Task: estimate the rev-vdW-DF2 result for orthorhombic Hf3Sc5In (Imm2).
Answer: calculated band gap E_g 0.00 eV